Relaxed structures from a DFT study of Cr at the coincidence interface of Rh(111) with β-Si3N4(0001)

They can include metastable forms and reference structures, such as a clean host or a free molecule. Learned potentials proposed many of the starting structures, and made any amorphous part.

A slab (CrN96Rh125Si72, net moment 2 μB), relaxed in r2SCAN with the first 67 atoms held:
294
Lattice="13.4368 0 0 -6.7184 11.6366 0 0 0 34" pbc="T T F"
N 11.208 1.063 15.329
N 2.041 1.396 15.323
N 6.912 1.42 15.329
N 4.489 4.951 15.323
N 0.187 5.293 15.323
N 8.804 5.268 15.328
N -2.246 8.872 15.328
N 6.876 9.137 15.328
N 2.033 9.157 15.329
Si 5.164 1.599 15.392
Si -1.199 2.487 15.392
Si 9.484 3.669 15.429
Si -1.53 5.523 15.445
Si 5.546 6.323 15.445
Si 2.751 7.554 15.392
Si 5.152 9.348 15.429
Si -1.201 10.26 15.429
Si -4.018 11.432 15.445
N -2.229 3.907 15.501
N 4.496 7.736 15.501
N -2.269 11.634 15.501
N 2.239 3.88 16.629
N 8.957 0.001 16.717
Si 1.521 2.249 16.732
N -0.155 2.424 16.71
N 4.697 2.535 16.71
Si 4.01 4.074 16.732
Si 1.185 5.317 16.732
N 2.175 6.682 16.71
N -4.48 7.759 16.713
Si 10.708 0.245 16.761
Si 7.87 1.396 16.761
N 9.006 2.753 16.848
Si 8.342 6.039 16.802
N 6.59 6.101 16.846
N -1.86 6.539 16.846
Si -2.683 8.087 16.802
Si 7.775 9.151 16.802
Si 1.574 9.999 16.761
N 4.597 10.22 16.848
N -0.169 10.304 16.848
N -4.733 10.638 16.846
Rh 6.217 4.757 18.527
Rh -0.51 6.887 18.527
Rh -5.709 11.633 18.527
Rh 10.272 2.327 18.563
Rh 8.904 4.658 18.646
Rh -1.767 9.263 18.646
Rh 3.595 9.336 18.563
Rh 6.298 9.356 18.646
Rh -0.433 11.614 18.563
Rh -0.466 2.344 18.696
Rh 4.921 2.306 18.696
Rh 2.261 6.99 18.696
Rh 3.647 0.03 18.823
Rh 8.957 0.001 18.842
Rh 11.728 0.05 18.779
Rh 7.529 2.376 18.779
Rh -1.799 4.586 18.823
Rh -3.114 6.835 18.813
Rh 4.869 7.025 18.823
Rh 7.474 7.038 18.813
Rh 0.896 9.214 18.779
Rh -4.362 9.404 18.813
Rh 2.267 2.317 18.878
Rh 0.871 4.637 18.878
Rh 3.578 4.686 18.878
Cr 0.008 8.216 6.145
N -2.224 3.869 6.51
N 4.445 7.782 6.522
N -2.242 11.603 6.508
N 11.197 1.017 6.689
N 2.005 1.393 6.708
N 6.92 1.412 6.698
N 4.47 4.944 6.704
N 8.772 5.305 6.694
N 0.18 5.553 6.72
Si 2.648 7.549 6.712
N 6.932 9.187 6.716
Si -1.125 10.193 6.707
N -1.826 8.603 6.794
N 1.717 8.972 6.786
Si 5.334 1.423 6.94
Si 12.007 2.37 6.945
Si 9.507 3.907 6.95
Si 2.816 0.035 6.971
Si -1.395 5.32 7.005
Si 5.271 6.311 6.95
Si 5.348 9.178 6.97
Si 3.965 4.075 8.049
N -4.439 7.774 8.043
Si 10.702 0.17 8.06
Si 7.914 1.4 8.053
Si 1.526 2.269 8.057
N 4.647 2.422 8.149
N 2.208 3.882 8.055
Si 1.205 5.323 8.085
Si 8.259 6.166 8.05
Si -2.691 7.918 8.114
Si 7.934 9.179 8.064
Si 1.497 10.042 8.12
N 2.246 11.62 8.055
N -0.244 2.531 8.152
N 9.006 2.819 8.159
N -2.108 6.249 8.229
N 6.493 6.395 8.154
N 2.308 6.673 8.193
N 4.636 10.161 8.167
N -0.227 10.344 8.226
N -4.392 10.563 8.171
N 4.468 0.021 9.591
N 11.229 0.984 9.575
N 1.953 1.412 9.579
N 6.962 1.478 9.577
Si 5.208 1.624 9.622
Si -1.215 2.429 9.63
Si 9.419 3.704 9.634
N 11.184 3.861 9.588
N 4.509 4.869 9.576
N 0.225 5.333 9.593
N 8.682 5.299 9.577
Si 5.518 6.309 9.63
Si 2.732 7.577 9.603
N 4.496 7.749 9.579
N -2.203 8.762 9.595
N 1.986 9.172 9.59
N 6.968 9.226 9.583
Si 5.211 9.36 9.637
Si -1.213 10.226 9.624
Si -4 11.465 9.642
Si -1.522 5.466 9.681
N 8.955 -0.001 11.022
Si 10.701 0.179 11.021
Si 7.92 1.418 11.021
Si 1.526 2.273 11.022
N -0.229 2.45 11.049
N 2.238 3.88 11.027
Si 3.987 4.069 11.021
Si 1.208 5.303 11.027
Si 8.247 6.151 11.027
N 2.238 6.731 11.047
N -4.478 7.758 11.029
Si -2.733 7.951 11.038
Si 7.923 9.178 11.03
Si 1.52 10.029 11.028
N 4.708 2.464 11.051
N 8.949 2.85 11.063
N -2.018 6.338 11.087
N 6.497 6.324 11.064
N -0.232 10.213 11.069
N 4.71 10.212 11.062
N -4.483 10.605 11.069
N 4.474 0 12.523
N 11.211 1.022 12.468
N 1.995 1.409 12.47
N 6.942 1.443 12.471
Si 5.188 1.608 12.493
Si -1.206 2.459 12.495
Si 9.45 3.692 12.512
N -2.24 3.882 12.521
N 4.5 4.906 12.47
N 0.222 5.327 12.475
N 8.722 5.292 12.476
Si -1.529 5.493 12.534
Si 5.521 6.336 12.517
Si 2.732 7.57 12.49
N 4.482 7.756 12.518
N -2.226 8.789 12.483
N 1.997 9.172 12.475
N 6.94 9.195 12.477
Si 5.189 9.361 12.512
Si -1.204 10.222 12.513
Si -3.992 11.446 12.521
N 8.957 0.001 13.938
Si 10.705 0.184 13.91
Si 7.923 1.423 13.909
Si 1.524 2.269 13.907
N -0.227 2.451 13.923
N 4.708 2.459 13.924
N 2.24 3.88 13.925
Si 3.993 4.066 13.907
Si 1.204 5.306 13.909
Si 8.257 6.145 13.922
N 2.237 6.729 13.924
N 8.956 7.758 13.944
Si -2.735 7.961 13.926
Si 7.909 9.171 13.923
Si 1.523 10.031 13.911
N 8.961 2.843 13.955
N 6.508 6.318 13.962
N -2.009 6.359 13.97
N -0.225 10.22 13.959
N 4.699 10.213 13.955
N -4.504 10.6 13.964
Rh 11.618 1.544 20.849
Rh 2.249 8.556 20.85
Rh 0.89 1.524 20.922
Rh 6.286 1.527 20.851
Rh 4.947 3.885 20.922
Rh 0.877 6.217 20.921
Rh 8.921 6.185 20.914
Rh -3.104 8.508 20.913
Rh 4.916 8.554 20.949
Rh 7.617 8.569 20.913
Rh 3.631 1.54 20.979
Rh 8.952 1.556 20.958
Rh -0.479 3.837 20.979
Rh 2.238 3.872 21.032
Rh 7.598 3.891 20.963
Rh 10.287 3.852 20.952
Rh -1.786 6.184 20.962
Rh 3.565 6.249 20.979
Rh 6.25 6.205 20.963
Rh -0.453 8.508 20.964
Rh 0.889 10.849 20.957
Rh -4.467 10.873 20.963
Rh -1.767 10.855 20.953
Rh 3.593 10.857 20.96
Rh 6.292 10.863 20.966
Rh -0.441 0.771 23.133
Rh 2.244 0.773 23.149
Rh 4.942 0.772 23.14
Rh 7.616 0.775 23.129
Rh 10.303 0.767 23.128
Rh 6.266 3.104 23.134
Rh 8.947 3.104 23.144
Rh 11.637 3.083 23.143
Rh -0.449 5.42 23.149
Rh 4.921 5.428 23.148
Rh 10.289 5.416 23.131
Rh 0.89 7.746 23.134
Rh 3.574 7.767 23.14
Rh 6.268 7.768 23.129
Rh 8.957 7.752 23.093
Rh -3.122 10.074 23.131
Rh -0.45 10.068 23.144
Rh 2.234 10.079 23.129
Rh 4.938 10.086 23.145
Rh 0.886 3.099 23.166
Rh 3.585 3.09 23.167
Rh 2.244 5.433 23.165
Rh 7.595 5.434 23.152
Rh -1.791 7.733 23.152
Rh -5.806 10.091 23.155
Rh -0.458 2.318 25.312
Rh 2.241 2.321 25.338
Rh 4.934 2.316 25.312
Rh 7.611 2.316 25.323
Rh 10.294 2.318 25.304
Rh -1.798 4.643 25.324
Rh 0.894 4.646 25.338
Rh 3.58 4.65 25.336
Rh 6.268 4.643 25.323
Rh 8.954 4.648 25.319
Rh -3.144 6.972 25.298
Rh -0.443 6.977 25.323
Rh 2.241 6.987 25.311
Rh 4.925 6.983 25.324
Rh 7.614 6.986 25.297
Rh -4.472 9.298 25.3
Rh -1.789 9.3 25.32
Rh 0.9 9.304 25.324
Rh 3.584 9.31 25.304
Rh 6.272 9.305 25.32
Rh -5.828 11.635 25.324
Rh -3.129 11.627 25.324
Rh -0.444 11.628 25.304
Rh 2.239 11.63 25.312
Rh 4.924 11.635 25.324
Rh 0.895 1.548 27.476
Rh 3.587 1.544 27.479
Rh 6.271 1.544 27.471
Rh 8.955 1.545 27.47
Rh 11.64 1.551 27.471
Rh -0.455 3.874 27.481
Rh 2.239 3.876 27.492
Rh 4.926 3.875 27.475
Rh 7.612 3.878 27.477
Rh 10.298 3.877 27.475
Rh -1.791 6.205 27.46
Rh 0.896 6.205 27.474
Rh 3.584 6.209 27.479
Rh 6.272 6.202 27.46
Rh 8.956 6.206 27.46
Rh -3.138 8.528 27.462
Rh -0.449 8.528 27.479
Rh 2.243 8.533 27.471
Rh 4.927 8.532 27.475
Rh 7.617 8.529 27.463
Rh -4.483 10.858 27.462
Rh -1.791 10.856 27.476
Rh 0.899 10.858 27.471
Rh 3.581 10.862 27.472
Rh 6.271 10.859 27.478

A slab (CrN96Rh125Si72, net moment 4 μB), relaxed in r2SCAN with the first 67 atoms held:
294
Lattice="13.4368 0 0 -6.7184 11.6366 0 0 0 34" pbc="T T F"
N 11.208 1.063 15.329
N 2.041 1.396 15.323
N 6.912 1.42 15.329
N 4.489 4.951 15.323
N 0.187 5.293 15.323
N 8.804 5.268 15.328
N -2.246 8.872 15.328
N 6.876 9.137 15.328
N 2.033 9.157 15.329
Si 5.164 1.599 15.392
Si -1.199 2.487 15.392
Si 9.484 3.669 15.429
Si -1.53 5.523 15.445
Si 5.546 6.323 15.445
Si 2.751 7.554 15.392
Si 5.152 9.348 15.429
Si -1.201 10.26 15.429
Si -4.018 11.432 15.445
N -2.229 3.907 15.501
N 4.496 7.736 15.501
N -2.269 11.634 15.501
N 2.239 3.88 16.629
N 8.957 0.001 16.717
Si 1.521 2.249 16.732
N -0.155 2.424 16.71
N 4.697 2.535 16.71
Si 4.01 4.074 16.732
Si 1.185 5.317 16.732
N 2.175 6.682 16.71
N -4.48 7.759 16.713
Si 10.708 0.245 16.761
Si 7.87 1.396 16.761
N 9.006 2.753 16.848
Si 8.342 6.039 16.802
N 6.59 6.101 16.846
N -1.86 6.539 16.846
Si -2.683 8.087 16.802
Si 7.775 9.151 16.802
Si 1.574 9.999 16.761
N 4.597 10.22 16.848
N -0.169 10.304 16.848
N -4.733 10.638 16.846
Rh 6.217 4.757 18.527
Rh -0.51 6.887 18.527
Rh -5.709 11.633 18.527
Rh 10.272 2.327 18.563
Rh 8.904 4.658 18.646
Rh -1.767 9.263 18.646
Rh 3.595 9.336 18.563
Rh 6.298 9.356 18.646
Rh -0.433 11.614 18.563
Rh -0.466 2.344 18.696
Rh 4.921 2.306 18.696
Rh 2.261 6.99 18.696
Rh 3.647 0.03 18.823
Rh 8.957 0.001 18.842
Rh 11.728 0.05 18.779
Rh 7.529 2.376 18.779
Rh -1.799 4.586 18.823
Rh -3.114 6.835 18.813
Rh 4.869 7.025 18.823
Rh 7.474 7.038 18.813
Rh 0.896 9.214 18.779
Rh -4.362 9.404 18.813
Rh 2.267 2.317 18.878
Rh 0.871 4.637 18.878
Rh 3.578 4.686 18.878
Cr 6.527 3.898 6.313
N 4.527 0.04 6.508
N -2.249 3.905 6.511
N 4.475 7.739 6.502
N 11.172 1.07 6.688
N 2.02 1.407 6.703
Si 5.244 1.738 6.667
N 8.471 5.082 6.739
N 0.232 5.312 6.693
N -2.207 8.811 6.716
N 6.928 9.147 6.698
N 2.021 9.181 6.705
N 6.94 1.859 6.771
N 4.692 4.822 6.776
Si 5.454 6.292 6.82
Si 2.846 0.054 6.947
Si 12.018 2.405 6.944
Si 5.346 9.191 6.943
Si 9.521 3.863 7.002
Si -1.343 5.339 6.955
Si 2.798 7.804 6.953
Si -1.438 10.2 6.965
N 8.932 0.022 8.048
Si 10.684 0.197 8.049
N 8.967 7.725 8.045
Si 7.935 9.167 8.047
Si 7.921 1.459 8.099
Si 1.544 2.274 8.055
N 2.24 3.893 8.075
Si 3.981 4.04 8.12
Si 1.215 5.304 8.063
Si 8.217 6.142 8.096
Si -2.727 7.953 8.059
Si 1.521 10.046 8.06
N -4.413 10.579 8.149
N 4.621 2.416 8.196
N -0.231 2.519 8.154
N 9.089 2.796 8.238
N -2.083 6.282 8.159
N 6.49 6.425 8.208
N 2.316 6.699 8.156
N 4.661 10.191 8.15
N -0.231 10.309 8.168
N 11.228 0.993 9.573
N 1.958 1.412 9.58
N 6.954 1.467 9.589
Si 5.193 1.606 9.599
Si -1.2 2.431 9.627
N -2.219 3.883 9.591
N 4.495 4.899 9.6
N 8.698 5.287 9.594
N 0.246 5.363 9.577
Si -1.501 5.496 9.644
Si 5.5 6.336 9.638
Si 2.721 7.596 9.627
N 4.478 7.78 9.574
N -2.203 8.747 9.583
N 1.963 9.181 9.576
N 6.972 9.231 9.573
Si 5.221 9.385 9.626
Si -1.212 10.204 9.635
Si -4.008 11.458 9.63
N -2.251 11.625 9.583
Si 9.464 3.705 9.681
N 8.959 0.002 11.022
Si 10.705 0.187 11.02
Si 7.919 1.417 11.03
Si 1.531 2.271 11.023
N 4.708 2.453 11.049
N 2.239 3.88 11.03
Si 3.991 4.062 11.033
Si 1.209 5.302 11.023
Si 8.243 6.156 11.036
N 2.237 6.734 11.047
N -4.479 7.759 11.027
Si -2.733 7.948 11.028
Si 7.922 9.179 11.025
Si 1.524 10.035 11.022
N -0.224 2.45 11.051
N 8.959 2.845 11.086
N -2.012 6.34 11.066
N 6.492 6.334 11.069
N -0.227 10.212 11.063
N 4.715 10.221 11.058
N -4.487 10.605 11.064
N 11.213 1.026 12.469
N 1.996 1.407 12.471
N 6.942 1.44 12.475
Si 5.186 1.608 12.491
Si -1.204 2.461 12.495
Si 9.451 3.694 12.528
N -2.24 3.885 12.521
N 4.502 4.904 12.478
N 0.222 5.328 12.469
N 8.72 5.293 12.481
Si -1.529 5.495 12.522
Si 5.521 6.337 12.522
Si 2.733 7.574 12.495
N 4.482 7.758 12.516
N -2.225 8.787 12.477
N 1.998 9.175 12.469
N 6.94 9.196 12.474
Si 5.191 9.364 12.508
Si -1.206 10.221 12.512
Si -3.992 11.444 12.517
N -2.244 11.634 12.52
N 8.958 0.001 13.937
Si 10.707 0.185 13.91
Si 7.923 1.421 13.913
Si 1.524 2.268 13.907
N -0.226 2.453 13.924
N 4.707 2.457 13.925
N 2.239 3.88 13.925
Si 3.993 4.064 13.911
Si 1.203 5.305 13.908
Si 8.257 6.148 13.926
N 2.235 6.73 13.922
N -4.48 7.76 13.943
Si -2.733 7.961 13.923
Si 7.909 9.172 13.922
Si 1.524 10.031 13.91
N 8.961 2.842 13.962
N 6.509 6.321 13.965
N -2.008 6.359 13.963
N -0.225 10.219 13.955
N 4.7 10.213 13.953
N -4.503 10.6 13.962
Rh 11.618 1.544 20.849
Rh 2.249 8.556 20.85
Rh 0.89 1.524 20.922
Rh 6.286 1.527 20.85
Rh 4.947 3.885 20.922
Rh 0.877 6.217 20.921
Rh 8.921 6.185 20.914
Rh -3.104 8.508 20.913
Rh 4.916 8.554 20.949
Rh 7.617 8.569 20.913
Rh 3.631 1.54 20.979
Rh 8.952 1.556 20.958
Rh -0.479 3.837 20.98
Rh 2.238 3.872 21.032
Rh 7.598 3.891 20.963
Rh 10.287 3.852 20.952
Rh -1.786 6.184 20.962
Rh 3.565 6.249 20.979
Rh 6.25 6.205 20.964
Rh -0.454 8.508 20.964
Rh 0.889 10.849 20.958
Rh -4.467 10.873 20.963
Rh -1.767 10.855 20.953
Rh 3.593 10.857 20.961
Rh 6.292 10.863 20.966
Rh -0.441 0.772 23.133
Rh 2.244 0.773 23.149
Rh 4.942 0.772 23.14
Rh 7.616 0.775 23.129
Rh 10.303 0.767 23.128
Rh 6.266 3.104 23.134
Rh 8.947 3.104 23.144
Rh 11.637 3.083 23.143
Rh -0.449 5.42 23.149
Rh 4.921 5.428 23.148
Rh 10.289 5.416 23.131
Rh 0.89 7.746 23.134
Rh 3.574 7.767 23.14
Rh 6.268 7.768 23.129
Rh 8.957 7.752 23.093
Rh -3.122 10.074 23.131
Rh -0.45 10.068 23.144
Rh 2.234 10.079 23.129
Rh 4.938 10.086 23.145
Rh 0.886 3.099 23.166
Rh 3.585 3.09 23.167
Rh 2.244 5.434 23.165
Rh 7.595 5.434 23.152
Rh -1.791 7.733 23.152
Rh -5.806 10.091 23.155
Rh -0.458 2.318 25.312
Rh 2.241 2.321 25.338
Rh 4.934 2.316 25.312
Rh 7.611 2.316 25.324
Rh 10.294 2.318 25.304
Rh -1.798 4.644 25.324
Rh 0.894 4.646 25.338
Rh 3.58 4.65 25.336
Rh 6.268 4.643 25.323
Rh 8.953 4.648 25.319
Rh -3.144 6.972 25.298
Rh -0.443 6.977 25.323
Rh 2.241 6.987 25.311
Rh 4.925 6.983 25.323
Rh 7.614 6.986 25.297
Rh -4.472 9.298 25.3
Rh -1.789 9.3 25.32
Rh 0.9 9.304 25.324
Rh 3.584 9.31 25.304
Rh 6.272 9.305 25.32
Rh -5.828 11.635 25.324
Rh -3.129 11.627 25.324
Rh -0.444 11.628 25.304
Rh 2.239 11.63 25.312
Rh 4.924 11.635 25.324
Rh 0.895 1.548 27.476
Rh 3.587 1.544 27.479
Rh 6.271 1.544 27.472
Rh 8.954 1.545 27.47
Rh 11.64 1.551 27.471
Rh -0.455 3.874 27.481
Rh 2.239 3.876 27.492
Rh 4.926 3.875 27.475
Rh 7.612 3.878 27.478
Rh 10.298 3.877 27.475
Rh -1.791 6.205 27.46
Rh 0.896 6.205 27.474
Rh 3.584 6.209 27.479
Rh 6.272 6.202 27.46
Rh 8.956 6.206 27.46
Rh -3.139 8.528 27.462
Rh -0.449 8.528 27.479
Rh 2.243 8.533 27.471
Rh 4.927 8.532 27.475
Rh 7.617 8.529 27.463
Rh -4.483 10.858 27.462
Rh -1.791 10.856 27.476
Rh 0.899 10.858 27.471
Rh 3.581 10.862 27.472
Rh 6.271 10.859 27.478

A slab (CrN96Rh125Si72, net moment 3.8 μB), relaxed in r2SCAN with the first 67 atoms held:
294
Lattice="13.4368 0 0 -6.7184 11.6366 0 0 0 34" pbc="T T F"
N 11.208 1.063 15.329
N 2.041 1.396 15.323
N 6.912 1.42 15.329
N 4.489 4.951 15.323
N 0.187 5.293 15.323
N 8.804 5.268 15.328
N -2.246 8.872 15.328
N 6.876 9.137 15.328
N 2.033 9.157 15.329
Si 5.164 1.599 15.392
Si -1.199 2.487 15.392
Si 9.484 3.669 15.429
Si -1.53 5.523 15.445
Si 5.546 6.323 15.445
Si 2.751 7.554 15.392
Si 5.152 9.348 15.429
Si -1.201 10.26 15.429
Si -4.018 11.432 15.445
N -2.229 3.907 15.501
N 4.496 7.736 15.501
N -2.269 11.634 15.501
N 2.239 3.88 16.629
N 8.957 0.001 16.717
Si 1.521 2.249 16.732
N -0.155 2.424 16.71
N 4.697 2.535 16.71
Si 4.01 4.074 16.732
Si 1.185 5.317 16.732
N 2.175 6.682 16.71
N -4.48 7.759 16.713
Si 10.708 0.245 16.761
Si 7.87 1.396 16.761
N 9.006 2.753 16.848
Si 8.342 6.039 16.802
N 6.59 6.101 16.846
N -1.86 6.539 16.846
Si -2.683 8.087 16.802
Si 7.775 9.151 16.802
Si 1.574 9.999 16.761
N 4.597 10.22 16.848
N -0.169 10.304 16.848
N -4.733 10.638 16.846
Rh 6.217 4.757 18.527
Rh -0.51 6.887 18.527
Rh -5.709 11.633 18.527
Rh 10.272 2.327 18.563
Rh 8.904 4.658 18.646
Rh -1.767 9.263 18.646
Rh 3.595 9.336 18.563
Rh 6.298 9.356 18.646
Rh -0.433 11.614 18.563
Rh -0.466 2.344 18.696
Rh 4.921 2.306 18.696
Rh 2.261 6.99 18.696
Rh 3.647 0.03 18.823
Rh 8.957 0.001 18.842
Rh 11.728 0.05 18.779
Rh 7.529 2.376 18.779
Rh -1.799 4.586 18.823
Rh -3.114 6.835 18.813
Rh 4.869 7.025 18.823
Rh 7.474 7.038 18.813
Rh 0.896 9.214 18.779
Rh -4.362 9.404 18.813
Rh 2.267 2.317 18.878
Rh 0.871 4.637 18.878
Rh 3.578 4.686 18.878
Cr 7.806 7.218 5.969
N 4.492 0.017 6.498
N -2.256 3.925 6.495
N 4.48 7.739 6.496
Si 5.603 6.2 6.621
N 11.179 1.08 6.688
N 2.019 1.429 6.694
N 6.953 1.425 6.69
N 4.574 4.916 6.7
N 0.237 5.296 6.697
N 8.716 5.39 6.711
N -2.255 8.815 6.698
N 6.975 9.037 6.684
N 2.026 9.163 6.714
Si 5.37 1.484 6.937
Si 12.002 2.428 6.944
Si 9.494 3.974 6.939
Si 5.341 9.131 6.923
Si -1.42 10.169 6.949
Si 2.806 0.063 6.954
Si -1.337 5.345 6.953
Si 2.83 7.79 6.953
Si 10.719 0.188 8.043
Si 4.013 4.115 8.029
N 8.96 7.745 8.034
N 8.975 0.008 8.082
Si 7.936 1.424 8.055
Si 1.544 2.301 8.056
N -0.232 2.523 8.148
N 8.989 2.89 8.149
N 2.257 3.89 8.078
Si 1.234 5.303 8.063
Si -2.705 7.949 8.071
Si 7.939 9.191 8.11
Si 1.542 10.033 8.059
N 4.754 10.198 8.124
N 4.665 2.428 8.16
Si 8.215 6.121 8.221
N -2.048 6.306 8.17
N 6.511 6.346 8.226
N 2.294 6.712 8.167
N -0.234 10.266 8.164
N -4.437 10.598 8.159
N 4.477 0.003 9.563
N 11.232 0.997 9.569
N 1.965 1.423 9.577
N 6.972 1.471 9.575
Si 5.216 1.626 9.619
Si -1.193 2.431 9.621
N -2.222 3.877 9.564
N 4.496 4.885 9.585
N 0.251 5.349 9.58
N 8.735 5.284 9.648
Si -1.489 5.492 9.645
Si 5.5 6.314 9.609
Si 2.724 7.591 9.624
N 4.484 7.776 9.571
N -2.216 8.756 9.584
N 1.978 9.185 9.582
N 6.973 9.233 9.584
Si 5.215 9.373 9.625
Si -1.207 10.204 9.635
Si -4.003 11.48 9.643
Si 9.465 3.691 9.653
N 8.962 0.001 11.027
Si 10.707 0.189 11.018
Si 7.927 1.415 11.024
Si 1.533 2.28 11.025
N -0.222 2.45 11.047
N 4.71 2.459 11.046
N 2.24 3.881 11.034
Si 3.988 4.073 11.016
Si 1.212 5.303 11.025
N 2.238 6.734 11.049
N -4.48 7.757 11.019
Si -2.73 7.942 11.034
Si 7.928 9.181 11.04
Si 1.532 10.034 11.024
N 8.969 2.838 11.066
Si 8.231 6.154 11.071
N -2.005 6.34 11.064
N 6.487 6.331 11.069
N -0.226 10.212 11.059
N 4.718 10.223 11.05
N -4.481 10.609 11.063
N 4.477 0 12.511
N 11.215 1.026 12.466
N 1.997 1.409 12.47
N 6.945 1.444 12.468
Si 5.19 1.611 12.492
Si -1.201 2.461 12.494
Si 9.456 3.69 12.52
N -2.237 3.885 12.51
N 4.499 4.904 12.471
N 0.223 5.328 12.47
N 8.72 5.288 12.495
Si -1.524 5.495 12.523
Si 5.518 6.335 12.518
Si 2.733 7.573 12.495
N 4.481 7.76 12.515
N -2.225 8.787 12.475
N 1.999 9.175 12.471
N 6.94 9.201 12.475
Si 5.187 9.365 12.508
Si -1.204 10.221 12.512
Si -3.99 11.449 12.523
N 8.958 0.001 13.935
Si 10.707 0.186 13.91
Si 7.923 1.422 13.912
Si 1.525 2.27 13.91
N -0.226 2.453 13.921
N 4.708 2.458 13.921
N 2.239 3.88 13.923
Si 3.992 4.067 13.908
Si 1.203 5.305 13.91
Si 8.254 6.147 13.935
N 2.235 6.73 13.922
N -4.481 7.76 13.937
Si -2.733 7.961 13.926
Si 7.909 9.172 13.926
Si 1.525 10.031 13.912
N 8.964 2.841 13.956
N 6.507 6.321 13.963
N -2.008 6.359 13.961
N -0.225 10.22 13.953
N 4.7 10.214 13.95
N -4.501 10.6 13.96
Rh 11.618 1.544 20.849
Rh 2.249 8.556 20.849
Rh 0.89 1.524 20.922
Rh 6.286 1.526 20.85
Rh 4.948 3.885 20.922
Rh 0.877 6.217 20.921
Rh 8.921 6.185 20.914
Rh -3.104 8.508 20.913
Rh 4.916 8.554 20.949
Rh 7.617 8.569 20.913
Rh 3.631 1.54 20.979
Rh 8.952 1.555 20.959
Rh -0.479 3.837 20.98
Rh 2.238 3.872 21.031
Rh 7.598 3.89 20.963
Rh 10.286 3.852 20.952
Rh -1.786 6.184 20.963
Rh 3.565 6.249 20.98
Rh 6.25 6.205 20.964
Rh -0.453 8.508 20.964
Rh 0.889 10.849 20.958
Rh -4.467 10.873 20.964
Rh -1.767 10.855 20.953
Rh 3.593 10.857 20.961
Rh 6.292 10.863 20.966
Rh -0.441 0.771 23.133
Rh 2.244 0.773 23.149
Rh 4.942 0.772 23.14
Rh 7.616 0.775 23.129
Rh 10.303 0.767 23.128
Rh 6.266 3.104 23.133
Rh 8.947 3.104 23.143
Rh 11.637 3.083 23.143
Rh -0.449 5.42 23.149
Rh 4.921 5.428 23.148
Rh 10.289 5.416 23.131
Rh 0.89 7.746 23.134
Rh 3.574 7.767 23.14
Rh 6.268 7.768 23.129
Rh 8.957 7.752 23.093
Rh -3.122 10.074 23.132
Rh -0.45 10.067 23.144
Rh 2.234 10.079 23.13
Rh 4.938 10.086 23.145
Rh 0.886 3.099 23.166
Rh 3.585 3.09 23.167
Rh 2.244 5.433 23.165
Rh 7.595 5.434 23.152
Rh -1.791 7.733 23.152
Rh -5.806 10.091 23.155
Rh -0.458 2.318 25.312
Rh 2.241 2.321 25.338
Rh 4.934 2.315 25.312
Rh 7.611 2.316 25.324
Rh 10.294 2.318 25.305
Rh -1.798 4.643 25.324
Rh 0.894 4.646 25.338
Rh 3.58 4.65 25.336
Rh 6.268 4.643 25.323
Rh 8.953 4.648 25.319
Rh -3.144 6.972 25.298
Rh -0.443 6.976 25.323
Rh 2.241 6.986 25.311
Rh 4.925 6.983 25.324
Rh 7.614 6.986 25.298
Rh -4.472 9.298 25.3
Rh -1.789 9.3 25.32
Rh 0.9 9.303 25.324
Rh 3.584 9.31 25.304
Rh 6.272 9.305 25.32
Rh -5.828 11.634 25.324
Rh -3.129 11.627 25.324
Rh -0.444 11.628 25.304
Rh 2.239 11.63 25.312
Rh 4.924 11.635 25.324
Rh 0.895 1.548 27.476
Rh 3.587 1.544 27.479
Rh 6.271 1.543 27.472
Rh 8.955 1.545 27.47
Rh 11.64 1.551 27.471
Rh -0.455 3.873 27.481
Rh 2.239 3.876 27.492
Rh 4.926 3.875 27.475
Rh 7.612 3.877 27.478
Rh 10.298 3.877 27.475
Rh -1.791 6.205 27.46
Rh 0.896 6.205 27.474
Rh 3.584 6.208 27.479
Rh 6.272 6.202 27.46
Rh 8.956 6.206 27.46
Rh -3.139 8.528 27.462
Rh -0.449 8.528 27.479
Rh 2.243 8.533 27.471
Rh 4.927 8.532 27.475
Rh 7.617 8.528 27.463
Rh -4.483 10.858 27.462
Rh -1.791 10.856 27.476
Rh 0.899 10.858 27.471
Rh 3.581 10.862 27.472
Rh 6.271 10.859 27.478
